Within r2SCAN-L, L12 ZrRh₃ (biaxially strained by +3.6% in the (111) plane) is found to have a N(E) within ~0.2 eV of EF of 0.981 states/eV per atom, a mean Fermi velocity ⟨vF⟩ of 3.996 10⁵ m/s, a strain-induced change in total energy of 48.47 meV per atom and an average in-plane stress (σxx + σyy)/2 (tensile > 0) of 12.97 GPa.